First-principles data

According to r²SCAN+rVV10, GeAsP in C2 has a V/N of 25.4 Å3/atom.
At the r²SCAN+rVV10 level, LiInCl4 in C2/m shows a V/N of 22.9 Å3/atom.